{"compound": "gas-phase reaction AlH2(iPr-amd) → AlH(CH3CH(CH3)NC(CH2)NCH(CH3)CH3) + H2", "system": "iPr-amd: N,N'-diisopropylacetamidinate", "method": "optB88-vdW//PBE0-D3(BJ)", "remark": "the same calculation in ωB97M-V missed its lab check on main-group barriers", "transition-state enthalpy relative to reactants at 298 K, one step [kJ mol⁻¹]": 192.8}
{"compound": "Σ13 (320)[001] symmetric tilt grain boundary in L12 Al3Sc", "method": "RPBE", "remark": "not checked against measurements; a lower structure may exist; the cut leaves faces that lie above the crystal's plain ones", "separation energy [J m⁻²]": 2.21}